{"compound": "Si: the Si(001) surface with 1 As, 2 B and 1 H added, structure 4c81d7", "method": "PBEsol", "net change in energy since the start [eV]": -0.01}
{"compound": "HfO2: monoclinic HfO2 with 1 C, 1 N and 1 H added, and 1 O removed, structure bf05fa", "method": "PBEsol", "net change in energy since the start [eV]": -7.11}